r2SCAN ΔSCF on r2SCAN+rVV10 geometries predicts that a Cl atom (bonded to Zr; accepting an H bond from O; Cl-Zr 2.44 Å) of intact adsorbed ZrCl4 on amorphous InGaZnO4 with 6.9 OH per nm² (coverage 0.86 per nm²) (remark: its lab check passed, but had no case like this; one small patch, and a learned potential made the glass; the surface is metastable, as it has a lower form; a bond of the surface opens) has a core-level Cl 2p3/2 binding energy (from the vacuum level of the adsorbate-free surface, calibrated to one measured line) of 202.40 eV.
r2SCAN ΔSCF on r2SCAN+rVV10 geometries predicts that a Cl atom (bonded to Si of the surface) of reacted HfCl4 (split into Cl3Hf (on Si) and Cl (on Si)) on bare Si(111), with adatoms and rest atoms (2×2) (coverage 0.65 per nm²) (remark: its lab check passed, but had no case like this; the real surface's full reconstruction is left out; other products may be lower) has a core-level Cl 2p3/2 binding energy (from the vacuum level of the adsorbate-free surface, calibrated to one measured line) of 203.93 eV.
PBEsol ΔSCF on r2SCAN+rVV10 geometries predicts that a Cl atom (bonded to W) of intact adsorbed WCl5 on bare, unpassivated (110) RuAl (θ = 1.00 nm⁻²) (remark: its lab check passed, but had no case like this; at best metastable, as a reacted form is lower; a charge-transfer final state, so the main line may lie higher) has a core-level Cl 2p3/2 binding energy (from the Fermi level, calibrated to one measured line) of 197.53 eV.
RPBE ΔSCF on r2SCAN+rVV10 geometries gives a Cl atom (bonded to H, and to Mo of the surface) of intact adsorbed HCl on Mo(110) (clean surface) (θ = 0.89 nm⁻²) (remark: at best metastable, as a reacted form is lower) a core-level Cl 2p3/2 binding energy (from the Fermi level, calibrated to one measured line) of 200.70 eV.
HSE06 ΔSCF on r2SCAN+rVV10 geometries predicts that a Cl atom (in Cl4Mo; bonded to Mo, and to Hf of the surface; Cl-Mo 2.61 Å, Cl-surface Hf 2.57 Å) of the adsorbed product of the step O-H* + MoCl5 → O-MoCl4* + HCl on surface-hydroxylated m-HfO2(-111) (2.3 OH_t and 2.3 OH_br per nm²) (θ = 0.76 nm⁻²) (remark: its lab check passed, but had no case like this; the product may have lower forms) has a core-level Cl 2p3/2 binding energy (from the vacuum level of the adsorbate-free surface, calibrated to one measured line) of 203.41 eV.
r2SCAN ΔSCF on r2SCAN+rVV10 geometries predicts that a Cl atom (in Cl4HMoO; bonded to Mo; one of 4 alike) of the adsorbed product of the step O-H* + MoOCl4 → O-MoCl4(OH)* on α-cristobalite SiO2 (101) with silanol number αOH = 4.9 nm⁻² (single silanols) (θ = 0.61 nm⁻²) (remark: its lab check passed, but had no case like this; the product may have lower forms) has a core-level Cl 2p3/2 binding energy (from the vacuum level of the adsorbate-free surface, calibrated to one measured line) of 204.53 eV.
PBEsol ΔSCF on r2SCAN+rVV10 geometries gives a Cl atom (in Cl3Hf; bonded to Hf, and to Ga of the surface; one of 2 alike) of the adsorbed product of the step HfCl4 → HfCl3* + Cl* on bare, unpassivated (10-10) GaN (θ = 1.01 nm⁻²) (remark: its lab check passed, but had no case like this; the product may have lower forms) a core-level Cl 2p3/2 binding energy (from the vacuum level of the adsorbate-free surface, calibrated to one measured line) of 204.32 eV.
r2SCAN ΔSCF on r2SCAN+rVV10 geometries gives a Cl atom (in Cl3MoO; bonded to Mo, and to Ti of the surface) of reacted MoOCl4 (split into Cl3MoO (on O and Ti) and Cl (on Ti)) on clean anatase TiO2(101) (θ = 0.86 nm⁻²) (remark: its lab check passed, but had no case like this; other products may be lower) a core-level Cl 2p3/2 binding energy (from the vacuum level of the adsorbate-free surface, calibrated to one measured line) of 203.97 eV.
r2SCAN ΔSCF on r2SCAN+rVV10 geometries predicts that a Cl atom (bonded to Ta, and to Ni of the surface; Cl-Ta 2.44 Å, Cl-surface Ni 2.31 Å) of intact adsorbed TaCl5 on pristine NiSi(010) in the Pnma setting with b as the smallest lattice parameter (θ = 0.89 nm⁻²) (remark: its lab check passed, but had no case like this; the thin slab distorts; the surface is metastable, as it has a lower form; at best metastable, as a reacted form is lower) has a core-level Cl 2p3/2 binding energy (from the Fermi level, calibrated to one measured line) of 198.79 eV.
r2SCAN ΔSCF on r2SCAN+rVV10 geometries gives a Cl atom (bonded to 3 W of the surface) of the adsorbed product of the step MoOCl4 → MoOCl3* + Cl* on W(110) (clean surface) (θ = 0.88 nm⁻²) (remark: its lab check passed, but had no case like this; not fully relaxed in its magnetic state; the product may have lower forms) a core-level Cl 2p3/2 binding energy (from the Fermi level, calibrated to one measured line) of 199.56 eV.
PBEsol ΔSCF on r2SCAN+rVV10 geometries gives a Cl atom (bonded to Si, and to Ru of the surface) of intact adsorbed SiCl4 on Ru(0001) slab with an ordered (2×2) overlayer of O adatoms in threefold hcp positions (¼ monolayer) (θ = 0.99 nm⁻²) (remark: its lab check passed, but had no case like this; at best metastable, as a reacted form is lower) a core-level Cl 2p3/2 binding energy (from the Fermi level, calibrated to one measured line) of 200.14 eV.
RPBE ΔSCF on r2SCAN+rVV10 geometries predicts that a Cl atom (bonded to Ga, and to Al of the surface; one of 2 alike) of intact adsorbed GaCl3 on bare NiAl(110) (coverage 1.08 per nm²) (remark: its lab check passed, but had no case like this; at best metastable, as a reacted form is lower) has a core-level Cl 2p3/2 binding energy (from the Fermi level, calibrated to one measured line) of 198.51 eV.
HSE06 ΔSCF on r2SCAN+rVV10 geometries predicts that a Cl atom (in Cl3Si; bonded to Si; accepting an H bond from O; one of 3 alike) of the adsorbed product of the step O-H* + SiCl4 → O-SiCl3* + HCl on hydroxylated α-Al2O3(0001), with 15.3 bridging OH per nm² (coverage 0.73 per nm²) (remark: its lab check passed, but had no case like this; the product may have lower forms) has a core-level Cl 2p3/2 binding energy (from the vacuum level of the adsorbate-free surface, calibrated to one measured line) of 204.62 eV.
RPBE ΔSCF on r2SCAN+rVV10 geometries predicts that a Cl atom (bonded to Zr; one of 4 alike) of gaseous zirconium tetrachloride (ZrCl4) (isolated-molecule calculation) (remark: its lab check passed, but lacked some of these elements) has a core-level Cl 2p3/2 binding energy (from the vacuum level, calibrated to one measured line) of 205.90 eV and a core-level Cl 2p3/2 binding-energy shift (relative to Cl bonded to H in gaseous HCl) of -1.49 eV.
r2SCAN ΔSCF on r2SCAN+rVV10 geometries gives a Cl atom (bonded to Zr; accepting an H bond from N; one of 4 alike) of intact adsorbed ZrCl4 on AlN(0001), with NH2 on three in four of the top Al atoms and NH3 on the rest (coverage 1.00 per nm²) (remark: its lab check passed, but had no case like this; the slab has an unscreened polarization field; the slab's own field lowers the top's lines by roughly 0.55 eV against the substrate's) a core-level Cl 2p3/2 binding energy (from the vacuum level of the adsorbate-free surface, calibrated to one measured line) of 201.50 eV.
RPBE ΔSCF on r2SCAN+rVV10 geometries gives a Cl atom (in Cl3Hf; bonded to Hf) of the adsorbed product of the step HfCl4 → HfCl3* + Cl* on Rh(111) (clean surface) (θ = 1.01 nm⁻²) (remark: its lab check passed, but had no case like this; the product may have lower forms) a core-level Cl 2p3/2 binding energy (from the Fermi level, calibrated to one measured line) of 198.55 eV.